Calculated properties

Calculations on the gas-phase insertion Si(CH3)3(N(CH3)2) + SiH2 → CH3N(CH3)Si(CH3)2SiH2CH3 with r²SCAN-D4//ωB97X-D3(BJ) yield a ΔH_rxn at 298 K of -235.4 kJ mol⁻¹. With ωB97M-V//PBE0-D3(BJ), we obtain for the gas-phase reaction AlH(CH3)Br → Al(CH3) + HBr (remark: this method missed its lab check) an enthalpy of reaction at 298 K of 266.9 kJ mol⁻¹. With CCSD(T)//PBE0-D3(BJ), we obtain for the gas-phase reaction MoO2Et2 → MoO2HEt + C2H4 (remark: not checked against measurements) an enthalpy of reaction at 298 K of 117.9 kJ mol⁻¹. Calculations on the gas-phase reaction Al(dmap)Cl2 → AlHCl2 + CH3N(CH3)CH2C(CH3)O (dmap: 1-dimethylamino-2-propoxide) with PBE0-D3(BJ) (remark: not checked against measurements) yield an enthalpy of reaction at 298 K of 318.7 kJ mol⁻¹ and a ΔS_rxn (298 K, 1 bar) of 210 J/(mol K). Calculations on the homogeneous gas reaction ZrF4 + CH3 → ZrF3 + CH3F (abstraction route) with ωB97M-V//ωB97X-D3(BJ) (remark: this method missed its lab check on transition metals' reaction enthalpies) yield a ΔH_rxn at 298 K of 183.6 kJ mol⁻¹, a Gibbs free energy of reaction at 100 °C and 1 bar of 177.2 kJ mol⁻¹, a Gibbs free energy of reaction at 200 °C and 1 bar of 176.5 kJ mol⁻¹, a Gibbs free energy of reaction at 300 °C and 1 bar of 176.2 kJ mol⁻¹ and a Gibbs free energy of reaction at 400 °C and 1 bar of 176.2 kJ mol⁻¹. Calculations on the gas-phase reaction HfCl4 + H2S → HfCl3(SH) + HCl with r²SCAN-D4//PBE0-D3(BJ) (remark: not checked against measurements) yield an enthalpy of reaction at 298 K of 65.6 kJ mol⁻¹. Calculations on the homogeneous gas-phase silylation step Ga(C2H5)3 + SiH4 → Ga(C2H5)2(SiH3) + C2H6 with ωB97M-V//ωB97X-D3(BJ) (remark: not checked against measurements) yield a ΔH_rxn at 298 K of -30.2 kJ mol⁻¹, a Gibbs free energy of reaction at 100 °C and 1 bar of -38.1 kJ mol⁻¹, a Gibbs free energy of reaction at 200 °C and 1 bar of -40.3 kJ mol⁻¹, a Gibbs free energy of reaction at 300 °C and 1 bar of -42.4 kJ mol⁻¹ and a Gibbs free energy of reaction at 400 °C and 1 bar of -44.4 kJ mol⁻¹. Calculations on the addition reaction WOCl4 + NH3 → W(NH2)(OH)Cl4 in the gas phase with PBE0-D3(BJ)//ωB97X-D3(BJ) (remark: not checked against measurements) yield a ΔH_rxn at 298 K of 28.0 kJ mol⁻¹. Calculations on the gas-phase reaction CoCp2 → Co + [CH]1[CH][CH][CH]([CH]2[CH][CH][CH][CH]2)[CH]1 with PBE0-D3(BJ) (remark: not checked against measurements; a ground state's spin is unsure) yield an enthalpy of reaction at 298 K of 397.5 kJ mol⁻¹ and a ΔS_rxn (298 K, 1 bar) of 154 J/(mol K). With rev-vdW-DF2//PBE0-D3(BJ), we obtain for the gas-phase reaction MoOI3 → MoOI2 + I (remark: not checked against measurements) an enthalpy of reaction at 298 K of 240.1 kJ mol⁻¹. With ωB97M-V//PBE0-D3(BJ), we obtain for the gas-phase reaction Pt(CH3)3Cp → Pt(CH3)2Cp + CH3 (remark: not checked against measurements) an enthalpy of reaction at 298 K of 215.8 kJ mol⁻¹. Calculations on the gas-phase reaction ZrI4 + HF → ZrFI3 + HI with ωB97M-V//PBE0-D3(BJ) (remark: not checked against measurements) yield an enthalpy of reaction at 298 K of -38.8 kJ mol⁻¹, a ΔrG (298 K, 1 bar) of -46 kJ mol⁻¹, a ΔrG (500 K, 1 bar) of -52 kJ mol⁻¹ and a ΔrG (700 K, 1 bar) of -59 kJ mol⁻¹. Calculations on the gas-phase reaction Al(CH3CH(CH3)O)(CH3)2 → Al(CH3)2 + CH3CH(CH3)O with r²SCAN-D4//PBE0-D3(BJ) (remark: not checked against measurements) yield an enthalpy of reaction at 298 K of 464.3 kJ mol⁻¹. Calculations on the gas-phase reaction Al(CH3CH(CH2)CH3)2I → Al(CH3CH(CH2)CH3)I + CH3CH(CH2)CH3 with RPBE//PBE0-D3(BJ) (remark: not checked against measurements) yield an enthalpy of reaction at 298 K of 263.7 kJ mol⁻¹. With ωB97M-V//PBE0-D3(BJ), we obtain for the gas-phase reaction GaMe2(NHiPr) → GaHMe2 + HN=CMe2 (remark: not checked against measurements) an enthalpy of reaction at 298 K of 126.1 kJ mol⁻¹, a ΔrG (298 K, 1 bar) of 75 kJ mol⁻¹, a ΔrG (500 K, 1 bar) of 38 kJ mol⁻¹ and a ΔrG (700 K, 1 bar) of 1 kJ mol⁻¹. Calculations on the addition reaction WOF4 + BH3 → WH(BH2O)F4 in the gas phase with r²SCAN-D4//ωB97X-D3(BJ) (remark: not checked against measurements) yield a ΔH_rxn at 298 K of -28.0 kJ mol⁻¹. With PW6B95-D3(BJ)//ωB97X-D3(BJ), we obtain for the gas-phase silylation Al(CH3CH(CH3)O)(CH3)2 + SiH4 → Al(SiH3)(CH3)2 + CH3CH(CH3)OH (remark: not checked against measurements) a ΔH_rxn at 298 K of 141.0 kJ mol⁻¹. Calculations on the gas-phase reaction of PtCl2(CO)2 with HCl giving the oxidative-addition product PtHCl3(CO)2 with CCSD(T)//ωB97X-D3(BJ) (remark: the same calculation in ωB97M-V missed its lab check on transition metals' reaction enthalpies) yield a ΔH_rxn at 298 K of 111.0 kJ mol⁻¹. With r²SCAN+rVV10//PBE0-D3(BJ), we obtain for the gas-phase reaction Rh(CH2CHCHCH2)Cp → RhCp + CH2CHCHCH2 (remark: not checked against measurements) an enthalpy of reaction at 298 K of 354.4 kJ mol⁻¹. Calculations on the gas-phase ligand exchange Si(CH3)3(N(CH3)2) + AlCl3 → SiCl(CH3)2(N(CH3)2) + Al(CH3)Cl2 with ωB97M-V//ωB97X-D3(BJ) (remark: not checked against measurements) yield a ΔH_rxn at 298 K of 14.6 kJ mol⁻¹, a Gibbs free energy of reaction at 100 °C and 1 bar of 9.2 kJ mol⁻¹, a Gibbs free energy of reaction at 200 °C and 1 bar of 8.1 kJ mol⁻¹, a Gibbs free energy of reaction at 300 °C and 1 bar of 7.1 kJ mol⁻¹ and a Gibbs free energy of reaction at 400 °C and 1 bar of 6.1 kJ mol⁻¹. Calculations on the gas-phase reaction of RuCl2(CO)2 with Si2H6 giving the oxidative-addition product Ru(SiH3)2Cl2(CO)2 with ωB97M-V//ωB97X-D3(BJ) (remark: this method missed its lab check on transition metals' reaction enthalpies; a species has a lower, rearranged form; the path may end in a higher isomer of the product; a species is a high-lying triplet, not what would really form) yield a ΔH_rxn at 298 K of 18.1 kJ mol⁻¹, a Gibbs free energy of reaction at 100 °C and 1 bar of 71.1 kJ mol⁻¹, a Gibbs free energy of reaction at 200 °C and 1 bar of 86.3 kJ mol⁻¹, a Gibbs free energy of reaction at 300 °C and 1 bar of 101.3 kJ mol⁻¹ and a Gibbs free energy of reaction at 400 °C and 1 bar of 116.3 kJ mol⁻¹. Calculations on the gas-phase reaction GaF3 + H2S → GaF2(SH) + HF with PBE0-D3(BJ) (remark: not checked against measurements) yield an enthalpy of reaction at 298 K of -29.8 kJ mol⁻¹ and a ΔS_rxn at 298 K and 1 bar of 3 J/(mol K). Calculations on the homogeneous gas-phase silylation step NbCl5 + Si2H6 → Nb(SiH3)Cl4 + SiH3Cl with PW6B95-D3(BJ)//ωB97X-D3(BJ) (remark: not checked against measurements) yield a ΔH_rxn at 298 K of 4.0 kJ mol⁻¹. With r²SCAN-D4//ωB97X-D3(BJ), we obtain for the gas-phase ligand exchange Cu(acac)2 + SiH3N(CH3)2 → Cu(N(CH3)2)(acac) + SiH3OC(CH3)(CHC(CH3)(O)) (acac: acetylacetonate) (remark: not checked against measurements) a ΔH_rxn at 298 K of 86.7 kJ mol⁻¹. With PBE0-D3(BJ), we obtain for the gas-phase reaction Si(iBu)F3 → SiHF3 + Me2C=CH2 (remark: not checked against measurements) an enthalpy of reaction at 298 K of 133.5 kJ mol⁻¹ and a ΔS_rxn at 298 K and 1 bar of 158 J/(mol K). With PBE0-D3(BJ)//ωB97X-D3(BJ), we obtain for the gas-phase reaction of W(CO)5 with SiH2Cl2 giving the oxidative-addition product W(SiH2Cl)Cl(CO)5 (remark: the same calculation in ωB97M-V missed its lab check on transition metals' reaction enthalpies) a ΔH_rxn at 298 K of -34.2 kJ mol⁻¹. Calculations on the gas-phase reaction Zn(nBu)Cl → ZnHCl + C4H8 (C4H8: 1-butene) with ωB97M(2)//PBE0-D3(BJ) (remark: not checked against measurements) yield an enthalpy of reaction at 298 K of 104.5 kJ mol⁻¹. With ωB97M-V//ωB97X-D3(BJ), we obtain for the gas-phase oxidative addition Rh(acac)(CO) + N2H4 → Rh(acac)(NH2)2(CO) (acac: acetylacetonate) (remark: this method missed its lab check on transition metals' reaction enthalpies) a ΔH_rxn at 298 K of -106.1 kJ mol⁻¹, a Gibbs free energy of reaction at 100 °C and 1 bar of -45.7 kJ mol⁻¹, a Gibbs free energy of reaction at 200 °C and 1 bar of -29.4 kJ mol⁻¹, a Gibbs free energy of reaction at 300 °C and 1 bar of -13.5 kJ mol⁻¹ and a Gibbs free energy of reaction at 400 °C and 1 bar of 2.2 kJ mol⁻¹. With PBE0-D3(BJ), we obtain for the gas-phase reaction Mg(thd)2 + NH3 → Mg(NH2)(thd) + Hthd (thd: 2,2,6,6-tetramethyl-3,5-heptanedionato) (remark: not checked against measurements) an enthalpy of reaction at 298 K of 192.9 kJ mol⁻¹ and a ΔS_rxn at 298 K and 1 bar of 62 J/(mol K). With r²SCAN-D4//ωB97X-D3(BJ), we obtain for the gas-phase reaction of RhCl(PF3) with H2O giving the oxidative-addition product RhH(OH)Cl(PF3) (remark: the same calculation in ωB97M-V missed its lab check on transition metals' reaction enthalpies; a species has a lower, rearranged form) a ΔH_rxn at 298 K of -72.0 kJ mol⁻¹. With rev-vdW-DF2//PBE0-D3(BJ), we obtain for the gas-phase reaction MeCpH → MeCp + H (MeCpH: 1-methylcyclopentadiene) an enthalpy of reaction at 298 K of 332.2 kJ mol⁻¹. Calculations on the gas-phase reaction Ru(cyclo[CHCHCHCHN])(EtCp) + C6H5OH → Ru(OC6H5)(EtCp) + cyclo[CHCHCHCHNH] (second reactant: a molecular model of a phenolic hydroxyl; surface modeled: an oxidised carbon mask, or a resist) with PW6B95-D3(BJ)//ωB97X-D3(BJ) (remark: not checked against measurements; the new group bends back onto the metal, which a surface may not allow) yield a ΔH_rxn at 298 K of 124.5 kJ mol⁻¹.